DFT results

Sr2OTe(100) surface in No. 63, d_slab = 10.6 Å / HISS / electron affinity 1.93 eV
RbGeSbBr6 in P312, (11-20) surface, 3.6 Å film / DFT-HSE06 / electron affinity 3.53 eV
AuBa2N(11-20) surface in No. 166, d_slab = 10.0 Å / DFT-PBEsol / electron affinity 2.29 eV
zirconium(IV) sulfide(001) surface in No. 227, d_slab = 5.1 Å / DFT-HSE06 / electron affinity 4.38 eV